First-principles data

| formula | space group | theory | volume [Å³ per atom] |
|---|---|---|---|
| Li3BeTeBr3 | P3m1 | r²SCAN | 24.4 |